Crystal; Space group; Case; Theory; Remark; Defect formation energy E^f for a mid-gap Fermi level [eV]
BaAgSb; P63/mmc; interstitial Sb, in the growth that favours it most; r²SCAN+rVV10 with HSE06 band edges; further charges may be stable; 1.40
Cu4CdZnSn2S8; #111; Mg_Cu, optimal growth conditions for forming the defect; r²SCAN with HSE06 band edges; -; 0.42
Ga7Se10; R32; I on Se's site, site 9d at 0.59 0 0, in the growth that favours it most; r²SCAN+rVV10 with HSE06 band edges; further charges may be stable; 1.08
Na2PdO2; #71; Mg_Na, optimal growth conditions for forming the defect; r²SCAN with HSE06 band edges; further charges may be stable; 1.79
TiGeO4; #65; V_O, lattice site 4h, frac. coords 0.2 0 0.5, in the growth limit where the defect forms most readily; r²SCAN with HSE06 band edges; further charges may be stable; -0.28
Cu2In2TeS3; #5; Mg_Cu, optimal growth conditions for forming the defect; r²SCAN with HSE06 band edges; -; 0.33
Cu2MgSnTe4; #121; Sb_Sn, optimal growth conditions for forming the defect; r²SCAN+rVV10 with HSE06 band edges; -; 0.75
YSc3O6; #206; F_O, optimal growth conditions for forming the defect; r²SCAN with HSE06 band edges; further charges may be stable; -1.35
CuPt-ordered Ga2AsP; R3m; Mg on Ga's site, site 3a at 0 0 0.5, in the growth that favours it most; r²SCAN with HSE06 band edges; -; 0.14
CuGeAsS; R3m; Cu on Ge's site, in the growth that favours it most; r²SCAN with HSE06 band edges; further charges may be stable; 1.39
Cd4ZnS5; R3m; Zn vacancy, in the growth that favours it most; r²SCAN with HSE06 band edges; further charges may be stable; 1.65
Ca5Sn2As6; #55; Co_Sn, optimal growth conditions for forming the defect; r²SCAN+rVV10 with HSE06 band edges; -; 0.67